Within DFT-PBEsol, Ag_Sr in tetragonal SrHfO3 (1 in 6) is found to have a substitution energy of 7.82 eV.
Sr_Rb in cubic Rb2PtH6 (space group Fm-3m, cubic) (1 in 16) was studied in MS-B86bl (remark: doubtful: it includes the strain energy of another functional's geometry), where its substitution energy equals 0.69 eV.
Within hybrid DFT (HSE06), In substituting for Ga in Pd5GaP (space group P4/mmm) (1 in 4) is found to have a substitution energy of 0.03 eV.
Within hybrid DFT (HSE06), S_As in tetragonal La2PdZnAs2O2 (space group P-4m2, tetragonal) (1 in 8) is found to have a substitution energy of -1.29 eV.
Within hybrid DFT (HSE06), Nb_Ta in cubic K4Ta3BiO12 (space group Im-3m, cubic) (1 in 6) (remark: doubtful: it includes the strain energy of another functional's geometry) is found to have a substitution energy of 0.78 eV.
In substituting for Si in LaZnSi (space group P63/mmc) (1 in 12) was studied in vdW-DF3-opt2 (remark: doubtful: it includes the strain energy of another functional's geometry), where its substitution energy equals 1.00 eV.
Sb_S (site 4 of 4) in triclinic Cd4HgS4Se (space group P1, triclinic) (1 in 16) was studied in MACE-MPA-0 (machine-learned potential), where its substitution energy equals 1.39 eV.
Within DFT-PBEsol, Ge_Al in tetragonal AgCuAl2S4 (space group I-42m, tetragonal) (1 in 8) is found to have a substitution energy of 2.51 eV.
Within DFT (r2SCAN), Mo substituting for Nb in NbAs2 (space group C2/m) (1 in 16) (remark: doubtful) is found to have a substitution energy of 1.10 eV.
Te_Se (site 4 of 4) in hexagonal W3MoSe8 (space group P-6m2, hexagonal) (1 in 24) was studied in HSE06+D3(BJ) (remark: doubtful: it includes the strain energy of another functional's geometry), where its substitution energy equals 0.89 eV.
In substituting for Ge (site 2 of 3) in SnGe3Si10 (space group R3m) (1 in 9) was studied in PET-MAD-S 1.6 (machine-learned potential), where its substitution energy equals 0.75 eV.
W_Zr (next to 4 Au, 4 In and 4 Zr) in tetragonal Zr3Au2In (space group P4/mmm, tetragonal) (1 in 12) was studied in optB88-vdW (remark: doubtful: it includes the strain energy of another functional's geometry), where its substitution energy equals 2.27 eV.
Sr_Ba in tetragonal Ba3Mg4Zn4 (space group I-42m, tetragonal) (1 in 9) was studied in mBEEF (remark: doubtful: it includes the strain energy of another functional's geometry), where its substitution energy equals 0.06 eV.
Ga substituting for Cd in AgCuCdSiTe4 (space group I-4) (1 in 5) was studied in r²SCAN+D4 (remark: doubtful), where its substitution energy equals 0.96 eV.
Within WC, Al_Sn (site 1 of 2) in orthorhombic Ba2AuSn3 (space group Fmmm, orthorhombic) (1 in 12) (remark: doubtful: it includes the strain energy of another functional's geometry) is found to have a substitution energy of 0.21 eV.
Pt_Au in tetragonal Mg3Au2Zn (space group P4/mmm, tetragonal) (1 in 16) was studied in optB88-vdW (remark: doubtful: it includes the strain energy of another functional's geometry), where its substitution energy equals -0.48 eV.
Sn_Ga in tetragonal LaIr2Ga2 (space group I4/mmm, tetragonal) (1 in 10) was studied in SG4 (remark: doubtful: it includes the strain energy of another functional's geometry), where its substitution energy equals 0.45 eV.
Ni substituting for B in CuBS2 (space group I-42d) (1 in 10) was studied in PET-OMat-S (machine-learned potential), where its substitution energy equals 0.52 eV.
S_N (site 3 of 7) in rhombohedral In3GaAl3N7 (space group R3m, rhombohedral) (1 in 21) was studied in DFT-PBEsol, where its substitution energy equals 0.78 eV.
Within hybrid DFT (HSE06), Sb_Te (next to 1 Ag and 2 In) in tetragonal AgIn5Te8 (space group P-42m, tetragonal) (1 in 16) is found to have a substitution energy of 1.33 eV.
Pd substituting for Nb in ferroelectric LiNbO3 (space group R3c) (1 in 8) was studied in r²SCAN-L (remark: doubtful: it includes the strain energy of another functional's geometry), where its substitution energy equals 10.22 eV.
Sb_Te in cubic SnTe2 (space group Pa-3, cubic) (1 in 16) was studied in PET-OMAD-S (machine-learned potential), where its substitution energy equals -0.04 eV.
Within MACE-MPA-0 (machine-learned potential), Zn_Cu (site 2 of 3) in monoclinic Co2NiCu3Al6 (space group Cm, monoclinic) (1 in 9) is found to have a substitution energy of 0.78 eV.
N substituting for S in CuAlSTe (space group I212121) (1 in 8) was studied in SOGGA11 (remark: doubtful: it includes the strain energy of another functional's geometry), where its substitution energy equals 1.44 eV.
S_P (site 4 of 8) in orthorhombic TlP5 (space group Pmc2_1, orthorhombic) (1 in 20) was studied in TPSS (remark: doubtful: it includes the strain energy of another functional's geometry), where its substitution energy equals 0.38 eV.
Within DFT (r2SCAN), I_Te in tetragonal Mg2CdHgTe4 (space group I-4, tetragonal) (1 in 16) (remark: doubtful: it includes the strain energy of another functional's geometry) is found to have a substitution energy of 0.52 eV.
Ta substituting for Sn (site 4 of 4) in Sn4S6SeTe (space group P3m1) (1 in 16) was studied in DFT (LDA) (remark: doubtful: it includes the strain energy of another functional's geometry), where its substitution energy equals -1.37 eV.
Within r²SCAN+rVV10, Ag_Ir (next to 2 Fe, 8 Ir and 2 Pt) in tetragonal FeIr6Pt (space group P4/mmm, tetragonal) (1 in 24) (remark: doubtful: it includes the strain energy of another functional's geometry) is found to have a substitution energy of 0.95 eV.
Within DFT-PBEsol, Pd_Au in tetragonal TiAu2Cu (space group P4/mmm, tetragonal) (1 in 16) is found to have a substitution energy of -0.22 eV.
Within DFT-PBEsol, Pb substituting for Sn in NbMoSn4 (space group I4/mcm) (1 in 16) is found to have a substitution energy of 0.64 eV.
Within SevenNet-0 (machine-learned potential), N_O (6-fold site) in monoclinic Cs2CaCd2O4 (space group C2/m, monoclinic) (1 in 12) is found to have a substitution energy of 4.78 eV.
Within r²SCAN+D3(BJ)-ATM, Ta_In in delafossite AgInO2 (1 in 7) is found to have a substitution energy of -2.00 eV.